With PBE0-D3(BJ)/SMD//B3LYP-D4, we obtain for the reaction of the F⁻ anion with Ge(OH)–OGeOH (model compound for GeO) that cleaves the Ge–O linkage in water (3 further explicit waters, etchant at 1 mol/L, associative path) (remark: this method missed its lab check) a free energy of the pre-reaction complex with respect to the isolated reactants at 25 °C of 22.0 kJ mol⁻¹, a Gibbs free energy of the first intermediate (adduct) relative to the separated reactants at 25 °C of 4.3 kJ mol⁻¹, a ΔG(TS2, 2 H transfers) vs. separated reactants at 25 °C of 16.7 kJ mol⁻¹, a Gibbs energy ΔG of the 2nd intermediate (addition complex) relative to the infinitely separated reactants at 25 °C of 6.2 kJ mol⁻¹, a Gibbs free energy of TS3 (2 H transfers) relative to the separated reactants at 25 °C of 12.1 kJ mol⁻¹ and a Gibbs free energy of the third intermediate (adduct) relative to the separated reactants at 25 °C of 2.4 kJ mol⁻¹. Calculations on the Si-Si bond oxidation step in aqueous H2SO5 for Si(OH)F-Si on a (100)-like edge of a ten-atom cage cluster cut from bulk Si and terminated with H (3 further explicit waters, etchant at 1 mol/L, its parts already together, multistep oxidation) with LC-ωPBE-D3(BJ)/SMD//B3LYP-D4 (remark: this method missed its lab check) yield a free energy of the pre-reaction complex with respect to the isolated reactants at 25 °C of 14.0 kJ mol⁻¹, an activation free energy ΔG‡ from the isolated reactants to TS1 at 25 °C (H transfer with formation of the Si-O bond) of 60.8 kJ mol⁻¹, a G(adduct intermediate) − G(separated reactants) at 25 °C of 61.5 kJ mol⁻¹, a TS2 free energy relative to the sum of the isolated reactants (Si-O forms as Si-Si and O-O break with H transfer, T = 25 °C) of 83.9 kJ mol⁻¹ and a relative Gibbs energy of the post-reaction complex (25 °C, separated reactants as zero) of -507.0 kJ mol⁻¹. Calculations on H2PO4⁻-induced Si–N scission of Si(OSiH3)(NH2)2-NHSiH3 (SiON cluster model) in water (3 further explicit waters, etchant at 1 mol/L, associative path) with ωB97M-V/C-PCM//B3LYP-D4 (remark: this method missed its lab check) yield a free energy of the pre-reaction complex with respect to the isolated reactants at 25 °C of 18.5 kJ mol⁻¹, a Gibbs energy of activation Δ‡G for TS1 measured from the isolated reactants (formation of the Si-O bond, 25 °C) of 42.7 kJ mol⁻¹, a Gibbs free energy of the first intermediate (adduct) relative to the separated reactants at 25 °C of -15.7 kJ mol⁻¹, a G(TS2) − G(separated reactants) for H transfer at 25 °C of 10.3 kJ mol⁻¹, a Gibbs energy ΔG of the 2nd intermediate (addition complex) relative to the infinitely separated reactants at 25 °C of 13.4 kJ mol⁻¹ and a ΔG(separated reactants → Si-N cleavage TS3) at 25 °C of 21.6 kJ mol⁻¹. Calculations on the reaction of Si(OH)3-OH with the HF2⁻ ion in water that breaks the Si-O bond (6 further explicit waters, etchant at 1 mol/L, associative path) with r2SCAN-D4/SMD//B3LYP-D4 (remark: this method missed its lab check) yield a free energy of the pre-reaction complex with respect to the isolated reactants at 25 °C of 8.3 kJ mol⁻¹, a Gibbs energy of activation Δ‡G for TS1 measured from the isolated reactants (formation of the Si-F bond, 25 °C) of 45.3 kJ mol⁻¹, a Gibbs free energy of the first intermediate (adduct) relative to the separated reactants at 25 °C of 33.1 kJ mol⁻¹, a Gibbs energy ΔG of the 2nd intermediate (addition complex) relative to the infinitely separated reactants at 25 °C of 19.9 kJ mol⁻¹, a ΔG(separated reactants → Si-O cleavage TS3) at 25 °C of 26.0 kJ mol⁻¹ and a relative Gibbs energy of the post-reaction complex (25 °C, separated reactants as zero) of -10.4 kJ mol⁻¹. Calculations on the reaction of the SiGe model cluster SiH(OH)2-GeH3 with HF2⁻ and NH4⁺ in water that breaks the Si–Ge bond (3 further explicit waters, etchant at 1 mol/L, its parts already together, associative path) with LC-ωPBE-D3(BJ)/SMD//B3LYP-D4 (remark: this method missed its lab check) yield a free energy of the pre-reaction complex with respect to the isolated reactants at 25 °C of 18.6 kJ mol⁻¹, a Gibbs energy of activation Δ‡G for TS1 measured from the isolated reactants (formation of the Si-F bond, 25 °C) of 52.8 kJ mol⁻¹, a Gibbs free energy of the first intermediate (adduct) relative to the separated reactants at 25 °C of 32.0 kJ mol⁻¹, a relative free energy of TS2 at 25 °C (Si-Ge cleavage, separated reactants taken as zero) of 67.1 kJ mol⁻¹, a free energy of intermediate 2, with the bond cleaved and a new group on the centre, relative to the isolated reactants at 25 °C of 40.6 kJ mol⁻¹ and a relative Gibbs energy of the post-reaction complex (25 °C, separated reactants as zero) of -88.6 kJ mol⁻¹. With ωB97M-V/SMD//B3LYP-D4, we obtain for the aqueous cleavage of the Si-N bond of SiCl(OH)2-NHSiH3 (a cluster model of nitride with leftover Cl) by OH⁻ with N(CH3)4⁺ (3 further explicit waters, etchant at 1 mol/L, its parts already together, associative path) (remark: this method missed its lab check) a free energy of the pre-reaction complex with respect to the isolated reactants at 25 °C of -34.6 kJ mol⁻¹, an activation free energy ΔG‡ from the isolated reactants to TS1 at 25 °C (H transfer with formation of the Si-O bond) of 24.4 kJ mol⁻¹, a Gibbs free energy of the first intermediate (adduct) relative to the separated reactants at 25 °C of -37.5 kJ mol⁻¹, a G(TS2) − G(separated reactants) for H transfer at 25 °C of 34.6 kJ mol⁻¹, a Gibbs energy ΔG of the 2nd intermediate (addition complex) relative to the infinitely separated reactants at 25 °C of 7.0 kJ mol⁻¹ and a ΔG(separated reactants → Si-N cleavage TS3) at 25 °C of 11.6 kJ mol⁻¹. With ωB97M-V/C-PCM//B3LYP-D4, we obtain for B–O bond breaking by H2F3⁻(aq) in the B(OH)F-OSi(OH)3 cluster model of borosilicate glass (3 further explicit waters, etchant at 1 mol/L, associative path) (remark: this method missed its lab check) a free energy of the pre-reaction complex with respect to the isolated reactants at 25 °C of 21.4 kJ mol⁻¹, a ΔG‡(TS1) relative to separated reactants (B–F formation + 2 H transfers, 25 °C) of 34.4 kJ mol⁻¹, a G(adduct intermediate) − G(separated reactants) at 25 °C of -12.7 kJ mol⁻¹ and a relative Gibbs energy of the post-reaction complex (25 °C, separated reactants as zero) of -10.7 kJ mol⁻¹. Calculations on the splitting of the silicon model compound Si(SiH3)(OH)2-SiH3 at the Si-Si bond by the HF2⁻ anion in water (no further explicit waters, etchant at 1 mol/L, associative path) with ωB97M-V/SMD//B3LYP-D4 (remark: this method missed its lab check; with so few waters the separated reactants lie too high, so the etchant seems too reactive) yield a free energy of the pre-reaction complex with respect to the isolated reactants at 25 °C of -4.0 kJ mol⁻¹, a Gibbs energy of activation Δ‡G for TS1 measured from the isolated reactants (formation of the Si-F bond, 25 °C) of 24.7 kJ mol⁻¹, a G(adduct intermediate) − G(separated reactants) at 25 °C of 11.1 kJ mol⁻¹, a Gibbs free energy of TS2 (Si–Si cleavage with 2 H transfers) relative to the separated reactants at 25 °C of 29.3 kJ mol⁻¹ and a relative Gibbs energy of the post-reaction complex (25 °C, separated reactants as zero) of -140.3 kJ mol⁻¹.